Computed values

Compound  Symmetry  Case  Functional  Result
Ba6NiAu  P-31c  -  GGA-PBEsol  E_form -0.18 eV atom⁻¹
(100) SrCuZnGe₂ surface  P4/nmm, No. 129  6.4 Å slab  r²SCAN  work function φ 3.90 eV
SrMg2InSn  I4mm  -  GGA-PBEsol  electronic density of states near the Fermi level (within about 0.4 eV) 0.294 states/eV per atom
Y2Al3S6  C2  -  PET-MAD-S 1.6 (machine-learned potential)  isotropic shear modulus μ (Hill approximation) 26.81 GPa; Hill-averaged Young's modulus 69.23 GPa; ω_max(Γ) of the simulation cell 362.5 cm-1; Hill-averaged Poisson ratio 0.291; longitudinal wave speed c_L in a polycrystal 5.238 km s⁻¹; transverse wave speed c_T in a polycrystalline solid 2.843 km s⁻¹
RuSn₃Pb₅  Amm2, No. 38  -  HSE06  calculated bandgap energy 0.00 eV
Y₅TiN₆  C2/m, No. 12  -  r²SCAN  a 5.857 angstrom; b-axis length 10.14 angstrom; lattice constant c 5.848 angstrom; calculated density 5.850 g/cm³; average nearest-neighbour interatomic distance 2.309 angstrom; β angle of the conventional unit cell 109.5 deg
Au7AgIn2Sb2  I4/mmm  Pb substituting for Sb, 1 in 4  SOGGA11  electronic density of states near the Fermi level (within about 0.4 eV) 0.399 states/eV per atom
Hg₁₀SSeTe₈  P1, No. 1  neutral oxygen in an interstitial position (Oᵢ), cell size N_atoms = 40  r²SCAN  max. displacement of host atoms 1.020 angstrom